Formula, Space group, System, Theory, Remark, Result
lone Nb adatom on stepped Ir(111) at the B step (triangular microfacet), -, -, RPBE, the same calculation in r2SCAN+rVV10 missed its lab check on metal adatoms, "Ead at the lower side of the step edge (isolated-atom reference, negative = stable) -7.420 eV"
titanium trialuminide, I4/mmm, "isolated [110] nanowire with a diameter of 0.47 nm, made, D0₂₂ phase, 6 atoms per 1D unit cell, Al4Ti2", r²SCAN, "partly reconstructed from the ideal cut; magnetic here, unlike the bulk, perhaps spuriously; another spin state competes", largest local magnetic moment on any atom 1.35 μB; lowest signed atom-resolved magnetic moment (positive along the largest moment) -0.02 μB; sum of local magnetic moments per 6-atom cell 2.74 μB